- a single Ru adatom at a B step (with a triangular microfacet) of Cu(111): RPBE (remark: the adatom is metastable, as it's lower once it enters or rearranges the surface) step attachment energy at the ascending step edge, relative to the terrace (negative if bound to the step) -0.878 eV